## ZnIn8 (space group I4/mmm)
r²SCAN results
remark: doubtful
density of states within about 0.2 eV of the Fermi level: 0.382 states/eV per atom

## SnVMoS6 (space group P3m1)
WC results
density of states within about 0.2 eV of the Fermi level: 0.306 states/eV per atom
spin polarisation near the Fermi level: 46.69 %
largest spin moment on one atom: 1.075 μB

## 1T-chromium ditelluride (space group P-3m1), using the NbTe2 cell parameters
HSE06 results
density of states within about 0.2 eV of the Fermi level: 0.327 states/eV per atom
spin polarisation near the Fermi level: 31.57 %
largest spin moment on one atom: 3.224 μB

## Y3Cu4Al2 (space group C2/m)
r²SCAN+SOC results
density of states within about 0.2 eV of the Fermi level: 0.618 states/eV per atom

## PbZnSe2 (space group P4/mmm)
PBEsol+D3(BJ) results
density of states within about 0.2 eV of the Fermi level: 0.216 states/eV per atom
mean Fermi velocity: 7.010 10⁵ m/s

## Nb3TaTi4 (space group P4/mmm)
MS-PBEl results
density of states within about 0.2 eV of the Fermi level: 1.948 states/eV per atom

## Sr2IrRhZn4 (space group Amm2), applied [001]–[100] shear of +3.38%
HISS results
density of states within about 0.2 eV of the Fermi level: 0.414 states/eV per atom
energy relative to the unstrained cell: 1.092 meV/atom
shear stress: 0.470 GPa

## CoTi3Cu4 (space group P4mm)
r²SCAN results
density of states within about 0.2 eV of the Fermi level: 0.955 states/eV per atom

## La2Co (space group R-3m)
PBEsol results
density of states within about 0.2 eV of the Fermi level: 0.996 states/eV per atom
mean Fermi velocity: 3.834 10⁵ m/s

## ScAgSi2 (space group P4/nmm)
r²SCAN results
density of states within about 0.2 eV of the Fermi level: 0.431 states/eV per atom

## CaMgNiGa2 (space group P4/mmm)
PBEsol results
density of states within about 0.2 eV of the Fermi level: 0.507 states/eV per atom

## Rh3PtCu4 (space group P2/m), P = 12 GPa
BLYP results
density of states within about 0.2 eV of the Fermi level: 0.818 states/eV per atom

## MnPt2 (space group C2/m)
r²SCAN results
density of states within about 0.2 eV of the Fermi level: 0.592 states/eV per atom
largest spin moment on one atom: 4.056 μB

## CrMnSe4 (space group C2/m)
r²SCAN results
density of states within about 0.2 eV of the Fermi level: 0.327 states/eV per atom
spin polarisation near the Fermi level: 48.80 %
largest spin moment on one atom: 3.353 μB

## Sc3Se2S2 (space group C2/m)
PBEsol results
density of states within about 0.2 eV of the Fermi level: 0.447 states/eV per atom

## Sr2NiAuAl4 (space group Amm2), -3% biaxial strain in the (001) plane
LDA results
density of states within about 0.2 eV of the Fermi level: 0.479 states/eV per atom

## W3SeS (space group Cmcm)
GFN1-xTB (tight binding) results
density of states within about 0.2 eV of the Fermi level: 0.623 states/eV per atom

## WTiS4 (space group Cm)
r²SCAN+rVV10 results
density of states within about 0.2 eV of the Fermi level: 0.465 states/eV per atom

## ScAgNiGa (space group P-6m2)
TM results
density of states within about 0.2 eV of the Fermi level: 0.521 states/eV per atom

## In3B2SbAs4 (space group Imm2)
SG4 results
density of states within about 0.2 eV of the Fermi level: 0.132 states/eV per atom

## LaY3Ag2 (space group P4/mmm), [110] axis strained by +3.6%, remaining dimensions unchanged
BEEF-vdW results
density of states within about 0.2 eV of the Fermi level: 1.299 states/eV per atom
energy relative to the unstrained cell: 8.325 meV/atom
uniaxial stress, positive in tension: 2.586 GPa

## Cr3Si-type Mo3Al
r²SCAN+rVV10 results
density of states within about 0.2 eV of the Fermi level: 0.446 states/eV per atom

## ZnPbGe4N2 (space group P-6m2)
rVV10 results
density of states within about 0.2 eV of the Fermi level: 0.376 states/eV per atom

## Sr4GaSi3 (space group Pmm2), -0.5% uniaxial strain along [001]
r²SCAN results
density of states within about 0.2 eV of the Fermi level: 0.264 states/eV per atom
energy relative to the unstrained cell: 0.173 meV/atom
uniaxial stress, positive in tension: -0.341 GPa

## Ti2FeCo2 (space group Immm), under uniaxial strain of +2% in the [001] direction
vdW-DF2 results
density of states within about 0.2 eV of the Fermi level: 1.256 states/eV per atom
spin polarisation near the Fermi level: -14.42 %
largest spin moment on one atom: 1.261 μB

## Lu4SeS3 (space group Cmmm)
PBEsol results
density of states within about 0.2 eV of the Fermi level: 0.353 states/eV per atom

## Ta4W2Mo3 (space group P-3m1)
PBEsol results
density of states within about 0.2 eV of the Fermi level: 0.568 states/eV per atom

## magnesium germanide (Mg2Ge) (space group P4/nmm)
PBEsol results
density of states within about 0.2 eV of the Fermi level: 0.288 states/eV per atom
energy relative to the Fm-3m structure: 75.84 meV/atom

## La2CuAu3Sn4 (space group P-4m2)
PBEsol results
density of states within about 0.2 eV of the Fermi level: 0.394 states/eV per atom

## V2MoSi2 (space group P4/mbm)
PBEsol results
density of states within about 0.2 eV of the Fermi level: 0.881 states/eV per atom
shear modulus (Hill average): 118.3 GPa
Young's modulus (Hill average): 299.5 GPa
elastic constant C11: 388.0 GPa
elastic constant C12: 164.7 GPa
elastic constant C13: 141.8 GPa

## Fe2Ni (space group P-3m1), -3% equibiaxial strain in (11-20)
r²SCAN results
density of states within about 0.2 eV of the Fermi level: 0.800 states/eV per atom
mean Fermi velocity: 3.591 10⁵ m/s
spin polarisation near the Fermi level: -68.98 %
largest spin moment on one atom: 2.655 μB

## NbTa2Pt2Al4 (space group C222), P = 4 GPa
rev-vdW-DF2 results
density of states within about 0.2 eV of the Fermi level: 0.809 states/eV per atom